formula  case  theory  remark  fraction of the bulk out-of-plane polarization retained at the center of the film [%]
shorted capacitor of tetragonal (P4mm) BaTiO3 (001) between Ru(0001) electrodes  11 cation planes thick, ending in TiO2, hcp Ru strained to fit the film, abrupt single-domain model  r2SCAN+rVV10  not checked against measurements; carriers spilled into the film in r2SCAN+rVV10, so barriers and fields reflect a pinned band edge, not the interface  49
shorted metal-ferroelectric-metal structure of Pca2_1 Hf₀.₅Zr₀.₅O₂(001) with O-terminated IrO₂(100) as top and bottom electrodes  8 cation planes thick, ordered alloy, rutile IrO2 strained to fit the film, abrupt single-domain model, polarization counted from cubic fluorite, with 1/2 O added and 1/2 H added for each outermost cation at its top interface, polarized away from the top interface  r2SCAN+rVV10  not checked against measurements  58
a shorted capacitor of polar (Pca21) Hf0.5Zr0.5O2 (111) between Rh(111) electrodes  6 cation planes thick, ordered alloy, fcc Rh strained to fit the film, abrupt single-domain model, polarization counted from cubic fluorite, with 1/2 O added for each outermost cation at its top interface, polarized toward the top interface  r2SCAN+rVV10  not checked against measurements  128
shorted capacitor of wurtzite Al0.67Sc0.33N (0001) on Pt(111) and under Nb-ended NbN(111)  8 cation planes thick, ordered alloy with zigzag chains of the rarer cation, fcc Pt and rock-salt NbN strained to fit the film, abrupt single-domain model, polarized toward the top interface  r2SCAN+rVV10  not checked against measurements; the top electrode is strained by up to 5.0%; a band edge is near the Fermi level in r2SCAN+rVV10, so carriers may spill into the film  90
Co(0001)/w-Al₀.₇₅Y₀.₂₅N(0001)/Co(0001) junction in short circuit  8 cation layers thick, ordered alloy with zigzag minority-cation chains, hcp Co strained to match the film, single domain, abrupt interfaces  r2SCAN+rVV10  not checked against measurements  101
shorted FeCAP made of (001)-oriented Pca21 Hf₀.₅Zr₀.₅O₂ and Mo(110) electrodes  8 cation layers thick, ordered alloy, bcc Mo strained to match the film, abrupt single-domain model, polarization referenced to cubic fluorite, top interface with all outermost cations replaced by Sc and 1/2 O removed per outermost cation, polarization pointing toward that interface  r2SCAN+rVV10  not checked against measurements; the film became distorted at an interface  86
a shorted capacitor of polar (Pca21) Hf0.5Zr0.5O2 (111) between Ir(111) electrodes  6 cation planes thick, ordered alloy, fcc Ir strained to fit the film, abrupt single-domain model, polarization counted from cubic fluorite, with 1/2 O added for each outermost cation at its top interface, polarized away from the top interface  r2SCAN+rVV10  not checked against measurements  79
shorted metal-ferroelectric-metal structure of Pca2_1 Hf₀.₅Zr₀.₅O₂(001) with N-terminated TiN(111) as top and bottom electrodes  8 cation planes thick, ordered alloy, rock-salt TiN strained to fit the film, abrupt single-domain model, polarization counted from cubic fluorite, with 1 O added for each outermost cation at its top interface, polarized toward the top interface  r2SCAN+rVV10  not checked against measurements; an electrode reconstructed  102
ferroelectric t-PbZr₀.₅Ti₀.₅O₃(001) (P4mm) between (001)-oriented palladium plates with no voltage across them  17 cation monolayers, PbO-terminated, ordered alloy, fcc Pd electrodes pseudomorphically strained to the film, single domain  r2SCAN+rVV10  not checked against measurements; an interface reacted  103
shorted FeCAP made of (001)-oriented Pca21 Hf₀.₅Zr₀.₅O₂ and Pd(110) electrodes  8 cation layers thick, ordered alloy, fcc Pd strained to match the film, abrupt interfaces, single domain, polarization relative to cubic fluorite  r2SCAN+rVV10  not checked against measurements; an electrode reconstructed  108
Ru(0001)/w-Al₀.₆₇Sc₀.₃₃N(0001)/Ru(0001) junction in short circuit  8 cation planes thick, ordered alloy with zigzag chains of the rarer cation, hcp Ru strained to fit the film, abrupt single-domain model, with 1/3 N added for each outermost cation at its top interface, polarized away from the top interface  r2SCAN+rVV10  not checked against measurements  99
a shorted capacitor of polar (Pca21) HfO2 (001) between Ti-ended TiN(111) electrodes  8 cation planes thick, rock-salt TiN strained to fit the film, abrupt single-domain model, polarization counted from cubic fluorite, with 1/2 O added for each outermost cation at its top interface, polarized away from the top interface  r2SCAN+rVV10  not checked against measurements  104
shorted FeCAP made of (001)-oriented Pca21 Hf₀.₅Zr₀.₅O₂ and W(110) electrodes  8 cation planes thick, ordered alloy, bcc W strained to fit the film, single domain, polarization counted from cubic fluorite, with Ga in place of all the outermost cations and 1/2 O removed for each outermost cation at its top interface, polarized away from the top interface  r2SCAN+rVV10  not checked against measurements; an interface reacted  84